Computed values

We ran binary-encounter-Bethe (BEB) theory on G0W0 levels//ωB97X-D3(BJ) on gaseous B(SiH3)3 (name: tris(silyl)borane) (remark: not checked against measurements) and found that its total electron ionization cross section at 100 eV is 14.9 Å², its total electron ionization cross section at 200 eV is 10.9 Å², its total electron ionization cross section at 500 eV is 6.01 Å² and its total electron ionization cross section at 1000 eV is 3.54 Å².
When the reaction O-H* + BCl3 → O-BCl2* + HCl (first ligand exchange) on amorphous SiO$_2$ with an areal OH density of 4.1 groups/nm² (1.45 nm² cell) is calculated with ωB97M-V//r²SCAN+rVV10 (remark: r2SCAN+rVV10 missed its lab check on barriers; one patch of a glass that a learned potential made), the barrier of the reverse reaction, largest rise from a local minimum to a saddle point is 0.44 eV.
When Os substituting for Al in α-alumina (R$\bar{3}$c) (charge 0, spin 1/2, about C3 symmetry, nucleus: Os with 6 O at 2.02 to 2.04 Å, part of the defect and with the most spin) is calculated with DD-PBE0 on HSE06 geometries (remark: transition-metal guests' couplings missed their lab check; much of the isotropic part may be the PAW potential's error; the PAW potential made test molecules' isotropic parts too large; the orbital term is left out, and may be large; the isotropic part lacks core polarization), the A$_{iso}$(¹⁸⁹Os) is -381 MHz.
We ran RPBE//rev-vdW-DF2 on H$_2$(ads) + F(ads) → HF(ads) + H(ads) on Si-terminated Mo$_5$Si$_3$(110) (remark: not checked against measurements) and found that its energy of reaction with all species adsorbed separately is 0.44 eV.
When Ta diffusion along the Σ3(112)[1$\bar{1}$0] symmetric tilt GB in fcc Rh is calculated with DFT-r2SCAN (remark: this method missed its lab check), the migration energy of the substitutional tantalum–rhodium vacancy complex along [1$\bar{1}$0] is 1.24 eV, the migration energy of the substitutional tantalum–rhodium vacancy complex along [11$\bar{1}$] is 1.41 eV, the diffusion barrier of the Ta interstitial or interstitialcy along [1$\bar{1}$0] is 0.76 eV and the diffusion barrier of the Ta interstitial or interstitialcy along [11$\bar{1}$] is 0.81 eV.
When the aqueous reaction CH3C(O)OOH + Ge(GeH3)2(OGeH3)2 → CH3COOH + Ge(GeH3)(OGeH3)3 (undissociated molecules at 1 mol/L in pure water, no explicit solvent) is calculated with ωB97M-V/C-PCM//B3LYP-D4 (remark: checked against only a few measurements), the G(products) − G(reactants) at 25 °C is -380.3 kJ mol⁻¹.
We ran optB88-vdW//rev-vdW-DF2 on the bond-breaking step N$_2$O* → NO* + nitrogen adatom on ruthenium (0001) with a preadsorbed C$_2$H$_5$ density of 4.9 nm⁻² (1.02 nm² cell) (remark: not checked against measurements; the layer has a lower arrangement that the search missed; the search may have missed a lower arrangement of the layer) and found that its energy of reaction with all species adsorbed separately is -2.21 eV.
We ran PBEsol on rescaled r²SCAN geometries on brittle cleavage along a (100) sheet of Li solutes occupying Cu lattice sites in cubic copper (Fm$\bar{3}$m) (3.92 Li per nm² or 1 per 4 primitive cells of the plane, neutral cell, cut between atomic planes 1.79 Å apart) (remark: not checked against measurements) and found that its ideal work of separation to form two relaxed surfaces is 3.24 J/m2.